Calculated properties

DFT-r2SCAN run on Mn1 P1 [Pnma], (100) surface plane, 10.3 Å film (remark: doubtful) finished: WF = 4.97 eV
PBE+D3(BJ) run on Hg1 Mg1 Se2 [P3m1] finished: me* = 0.05 mₑ